{"compound": "ordered ZnSe0.5Te0.5", "space_group": "P-4m2", "method": "PBEsol", "C44 [GPa]": 33.80, "polycrystalline Poisson's ratio ν (Hill average)": 0.305, "longitudinal sound speed in the polycrystalline material [km s⁻¹]": 4.048, "aggregate shear-wave velocity VS [km s⁻¹]": 2.144, "θD from elastic constants [K]": 243.7}
{"compound": "ordered Ta0.5Nb0.5C", "space_group": "P4/mmm", "method": "PET-OMAD-S (machine-learned potential)", "C44 [GPa]": 100.3}